{"formula": "Ba3P4(010) on a MgO(100) substrate, lattice match 2", "xc": "r2SCAN+rVV10 with HSE06 band edges", "valence band offset (film relative to the substrate) [eV]": 2.96, "conduction band offset (film relative to the substrate) [eV]": -2.66}
{"formula": "TlF3(010) on a MgF2(100) substrate", "xc": "r2SCAN+rVV10 with HSE06 band edges", "valence band offset (film relative to the substrate) [eV]": 0.205, "conduction band offset (film relative to the substrate) [eV]": -6.19}
{"formula": "F-43m BeTe(110) on I4/mmm Ba4As2O(001)", "xc": "r2SCAN+rVV10 with HSE06 band edges", "valence band offset (film relative to the substrate) [eV]": -1.07, "conduction band offset (film relative to the substrate) [eV]": 0.186}
{"formula": "TiO2(110) [P4_2/mnm] on a SiC(110) [F-43m] substrate", "xc": "r2SCAN+rVV10 with HSE06 band edges", "valence band offset (film relative to the substrate) [eV]": -1.39, "conduction band offset (film relative to the substrate) [eV]": -0.237}
{"formula": "BaHI(001) on a ScAlO3(100) substrate", "xc": "r2SCAN+rVV10 with HSE06 band edges", "valence band offset (film relative to the substrate) [eV]": 2.38, "conduction band offset (film relative to the substrate) [eV]": -0.666}
{"formula": "CaS(100) on a TiCoSb(110) substrate", "xc": "r2SCAN+rVV10 with HSE06 band edges", "valence band offset (film relative to the substrate) [eV]": -2.01, "conduction band offset (film relative to the substrate) [eV]": -0.0159}
{"formula": "ThCu2P2(0001) on an AgBr(111) substrate", "xc": "r2SCAN+rVV10 with HSE06 band edges", "valence band offset (film relative to the substrate) [eV]": 1.00, "conduction band offset (film relative to the substrate) [eV]": -0.590}
{"formula": "HfSe2(0001) on a RbHoSe2(0001) substrate", "xc": "r2SCAN+rVV10 with HSE06 band edges", "remark": "4f levels left out", "valence band offset (film relative to the substrate) [eV]": -0.478, "conduction band offset (film relative to the substrate) [eV]": -2.04}
{"formula": "AgBr(111) on a Nd2O2S(0001) substrate", "xc": "r2SCAN+rVV10 with HSE06 band edges", "remark": "4f levels left out", "valence band offset (film relative to the substrate) [eV]": 0.0872, "conduction band offset (film relative to the substrate) [eV]": -1.86}
{"formula": "SiO2(100) [P4_12_12] on a CuInSe2(110) substrate", "xc": "r2SCAN+rVV10 with HSE06 band edges", "valence band offset (film relative to the substrate) [eV]": -2.89, "conduction band offset (film relative to the substrate) [eV]": 3.92}
{"formula": "Bi2In4S9(100) on a Ge(100) substrate, lattice match 2", "xc": "r2SCAN+rVV10 with HSE06 band edges", "valence band offset (film relative to the substrate) [eV]": -2.55, "conduction band offset (film relative to the substrate) [eV]": -0.917}
{"formula": "Pnma Ca3SiO(001) on F-43m InSb(110)", "xc": "r2SCAN+rVV10 with HSE06 band edges", "valence band offset (film relative to the substrate) [eV]": 0.608, "conduction band offset (film relative to the substrate) [eV]": 1.07}